Calculated properties

DFT-r2SCAN run on BaSi(AsO4)2 in C2/m finished: As 4p electron count per atom (filled states) = 1.2, band center ε_4p − E_VBM of occupied As states = -5.03 eV, O 2p electron count per atom (filled states) = 5.1, band center ε_2p − E_VBM of occupied O states = -2.62 eV
DFT-r2SCAN run on Sc2TiGaC in P4/mmm, #123 finished: Sc 3d electron count per atom (filled states) = 1.8, DOS-weighted average of E − EF over occupied Sc 3d states = -2.25 eV, Ti 3d electron count per atom (filled states) = 2.7, DOS-weighted average of E − EF over occupied Ti 3d states = -1.94 eV, Ga 4s electron count per atom (filled states) = 1.3, DOS-weighted average of E − EF over occupied Ga 4s states = -6.50 eV
r2SCAN+rVV10 run on Tl5AsSe in P2_1/m, #11 finished: Tl 6s electron count per atom (filled states) = 1.7, DOS-weighted average of E − EF over occupied Tl 6s states = -5.56 eV, Tl 6p electron count per atom (filled states) = 1.2, As 4s electron count per atom (filled states) = 1.6, DOS-weighted average of E − EF over occupied As 4s states = -10.28 eV, As 4p electron count per atom (filled states) = 3.6
DFT-r2SCAN run on Ca3EuPt2Si6 in P6/mmm, #191 finished: Si 3p electron count per atom (filled states) = 3.1, DOS-weighted average of E − EF over occupied Si 3p states = -3.09 eV